According to DFT-r2SCAN, V dissolved in NW (Pm3̄m) (element-rich limits at μi = μi(pure element) or where a vacancy formation energy reaches zero, other compounds neglected) (remark: not checked against measurements; this route is in doubt) has a W-rich equilibrium activation enthalpy of interstitial diffusion, with its most stable site as the zero of energy of 6.79 eV and a N-rich equilibrium activation enthalpy of interstitial diffusion, with its most stable site as the zero of energy of 6.79 eV.